Simulation summary

| Compound | Space group | Case | Method | Result |
|---|---|---|---|---|
| ordered Sc0.5In0.5N | Pmmn | uniaxially strained by -1% along [001] | OFR2 | energy relative to the unstrained cell 1.190 meV/atom; uniaxial stress, positive in tension -3.073 GPa |
| Ga2In5P5As2 | R3m | -1.5% isotropic strain within the (0001) plane | PET-MAD-S 1.6 (machine-learned potential) | energy relative to the unstrained cell 4.916 meV/atom; mean in-plane stress, positive in tension -2.148 GPa |
| B1 lead(II) telluride | - | uniaxially strained by +2.4% along [111] | GGA-PBEsol | energy relative to the unstrained cell 2.424 meV/atom; uniaxial stress, positive in tension 0.987 GPa |
| NiTiSi4 | R-3m | +1.5% uniaxial deformation along [11-20], cell otherwise fixed | PET-OMat-S (machine-learned potential) | energy relative to the unstrained cell 1.937 meV/atom; uniaxial stress, positive in tension 2.741 GPa |
| aluminum arsenide (AlAs) | P42/mnm | uniaxially strained by -3.6% along [110] | optPBE-vdW | energy relative to the unstrained cell 6.894 meV/atom; uniaxial stress, positive in tension -2.381 GPa |
| magnesium boron nitride (Mg3BN3) | P4/mmm | +2.4% uniaxial deformation along [110], cell otherwise fixed | MS1 | energy relative to the unstrained cell 3.109 meV/atom; uniaxial stress, positive in tension 4.204 GPa |
| NaAg3HfS4 | P-43m | +1.12% shear strain between [001] and [110] | r²SCAN | energy relative to the unstrained cell 0.088 meV/atom; shear stress 0.099 GPa |
| Ag2O3 | Fdd2 | +3% uniaxial strain along [001], other dimensions held | r²SCAN | energy relative to the unstrained cell 2.757 meV/atom; uniaxial stress, positive in tension 2.256 GPa |